DFT results

r²SCAN+rVV10//PBE0-D3(BJ) run on gas-phase reaction Al(CH3CH2CH2CH2)(CH3)2 → Al(C2H4)(CH3)2 + C2H5 (remark: not checked against measurements) finished: molar reaction enthalpy at 298 K = 276.4 kJ mol⁻¹
r²SCAN+SOC + Boltzmann transport with a constant mean free path run on Sc3TlB [Pm-3m], r2SCAN structure (remark: the same calculation in r2SCAN missed its lab check) finished: initial slope dρ_H/dB of the ordinary Hall resistivity at 295 K (negative if electron-like) = 5.49 ×10⁻¹⁰ m³/C
r²SCAN+rVV10 run on clean α-Al2O3(0001), surface O atom (bonded to 3 Al, and to B of the adsorbate; 0.1 Å above the adsorbate-free surface's top heavy atom) beside intact adsorbed BF3, 0.73 nm⁻² coverage (remark: partly dissociated, with a bond stretched by over 18%) finished: smallest bond length d(O–Al) = 1.83 Å, max. O-Al bond distance = 2.20 Å, d(O–B_ads) = 1.49 Å
ωB97X-D3(BJ) run on addition MoO2I2(g) + CH3OH(g) → Mo(OHCH2O)(OH)I2(g) finished: Hirshfeld stockholder charge of the first reactant's molybdenum atom = 0.75 e, r(H-C) for the reacting bond of reactant 2 = 1.10 Å, Mayer bond order of the reacting H-C bond in the second reactant = 0.99
r²SCAN run on amorphous In-Zn oxide (In:Zn = 1:1), O atom (bonded to 3 In and 1 Zn; to 2 In and 1 Zn without the defect; 3.86 Å from the defect) at an O vacancy (charge 0; the missing O was bonded to 2 In and 1 Zn; nearest metals In at 1.7 Å, Zn at 1.7 Å, In at 1.8 Å, Zn at 3.4 Å and Zn at 3.5 Å) (remark: not checked against measurements; a learned potential made the glass; with the core hole its sign may differ) finished: ΔEB(O 1s, initial state) with respect to the pristine-film O average = -0.22 eV, initial-state ΔBE(O 1s) vs. the same atom without the defect = 0.13 eV
binary-encounter-Bethe (BEB) theory on Hartree-Fock orbitals with an ωB97M-V threshold run on gaseous EtCHO, name: propanal (remark: not checked against measurements) finished: total ionization cross section at an incident electron energy of 10 eV = 0.000513 Å², total ionization cross section at an incident electron energy of 12 eV = 0.191 Å², total ionization cross section at an incident electron energy of 15 eV = 0.646 Å², total ionization cross section at an incident electron energy of 20 eV = 2.27 Å², total ionization cross section at an incident electron energy of 30 eV = 5.12 Å², total ionization cross section at an incident electron energy of 50 eV = 7.79 Å²
ωB97M-V//r²SCAN+rVV10 run on 5-fold site on the GaF3(01-12) surface, reaction Ga(hfac)* + F* + Hhfac(g) → Ga(hfac)2* + HF(g) at a top Ga atom (originally bonded to 5 F), surface area of 2.01 nm² per cell (remark: not checked against measurements; a state may be metastable) finished: ΔE_uptake of the ligand = 0.52 eV
transition-state theory on rev-vdW-DF2//r²SCAN+rVV10 run on bare TiN(100) slab, reaction RuCp2 → Ru(C5H5)* + C5H5* (RuCp2 = bis(cyclopentadienyl)ruthenium), cell footprint 1.16 nm², gas pressure set to 10 Pa (remark: this method missed its lab check on sticking probabilities; a structure isn't fully relaxed; with estimated vibrations) finished: log10 k_fwd (k_fwd in s⁻¹, adsorbed reactant) at 250 °C = -7.8
r²SCAN run on interstitial O2 in a-InGaZnO4 (cooling rate 3 K/ps), void-adjacent site where it sits as triplet O2 in charge state 0, neither O bonded to a metal, EF at the CBM, relative to O2 gas (remark: a learned potential made the glass; not checked against measurements, and a related check on crystals missed; without dispersion; one site in one model) finished: E_f (q = 0) = 0.67 eV
RPBE run on threefold-coordinated Ga with a dangling bond, bonded to two As and one O, near the interface of Al2O3 on the cation-terminated In0.5Ga0.5As(001) surface, 0.5 Å into the In0.5Ga0.5As from interface 2, the lower cation-terminated (001) face of In0.5Ga0.5As against Al2O3, total charge 0, reaction: Ga• + H2O → Ga-OH + H (remark: one path at one site in one model; the released atom ends up bonded, not free; the products have a lower arrangement; not checked against measurements) finished: final-state energy relative to the isolated neutral dangling bond and gas-phase H2O = 1.09 eV
rev-vdW-DF2 run on surface reaction *HCl → *Cl + *H on the Mo(110) surface already carrying 8.9 chlorine atoms per nm², in-plane cell area 1.12 nm² (remark: this method missed its lab check on clean surfaces' barriers; the barrier may be too high, as the path starts above the reactants' lowest state; the layer rearranges into a higher form than its reference, and a lower one may exist) finished: barrier height from the adsorbed reactant to the transition state = 0.75 eV, apparent activation energy relative to the gas-phase reactant = 0.56 eV
RPBE on rescaled PBEsol geometries run on Al [Fm-3m, #225], open [11-2] step on the (111) surface, no reconstruction, monolayer-high, from the (465) vicinal surface with 14.2 Å wide terraces (remark: such dipoles came out smaller than the few measured ones) finished: step dipole moment per repeat unit (positive when it reduces the work function) = -0.122 D
r²SCAN+rVV10//rev-vdW-DF2 run on the reaction Rh(CH2CHCH2)(CH2CHCH)* → Rh(CH2CHCH2)* + CH2CHCH* on Rh(211) (remark: the same calculation in rev-vdW-DF2 missed its lab check; the saddle has no imaginary mode on a rigid slab; the slab's lower magnetic state isn't used) finished: barrier height from the adsorbed reactant to the transition state = 0.26 eV
B2GP-PLYP-D3(BJ)//ωB97X-D3(BJ) run on gas-phase CFCl2 fragmenting into CCl2 and atomic fluorine (remark: not checked against measurements) finished: bond dissociation energy (BDE) at 0 K = 4.19 eV
r²SCAN+rVV10 run on WF6 adsorbed on amorphous HfO2 with 6.7 F per nm², coverage 0.84 × 10¹⁴ cm⁻², molecular state (remark: not checked against measurements; one small patch, and a learned potential made the glass; the surface is metastable, as it has a lower form; a bond of the surface opens) finished: adsorption energy E_ads (negative = exothermic) = -1.71 eV
ωB97M-V//ωB97X-D3(BJ) run on gas-phase dissociative electron attachment e⁻ + WOF4(OMe2) → WOF3(OMe2)⁻ (as loosely held pieces) + F (remark: not checked against measurements; a ground state's spin is unsure) finished: thermochemical reaction threshold ΔE(0 K) = 3.63 eV